Simulation summary

Formula	Space group	Functional	Remark	Result
TbCu2Si2	#139	r2SCAN	-	CIELAB lightness L* 75; CIELAB red-green coordinate a* 6; CIELAB b* 0.00; C* 6
CaPb<sub>2</sub>I<sub>6</sub>	R-3m	r2SCAN+rVV10	-	atomic volume 42 Å^3/atom
Y3ScAl8	R3m	r2SCAN	-	resistivity–mean free path product along the worst axis 18.4 ×10⁻¹⁶ Ω m²
Sr<sub>3</sub>Zn<sub>2</sub>Sn<sub>2</sub>	Immm	r2SCAN	-	atomic volume 31 Å^3/atom
Cu<sub>3</sub>Ag<sub>4</sub>	I4/mmm	r2SCAN	-	unscreened Drude plasma energy 8.57 eV; lowest of the three principal unscreened plasma energies 8.06 eV; localised surface plasmon Q factor (−ε<sub>1</sub>/ε<sub>2</sub>) for 633 nm light 4.5; total solar absorptance of an opaque surface 15 %; daylight transmission at 10 nm thickness 52 %; width of the hyperbolic region 0.00 eV
SmHoBr<sub>3</sub>	C2/m	HSE06	4f levels left out	computed band gap 1.1 eV
Cs<sub>2</sub>RbTlF<sub>4</sub>	P2/m	r2SCAN	-	computed smallest valence-to-conduction band separation at the same k-point 4.75 eV; computed band gap with SOC 4.27 eV
Y<sub>8</sub>AsP<sub>3</sub>Te<sub>3</sub>	R-3m	r2SCAN+rVV10	-	computed band gap 0.0 eV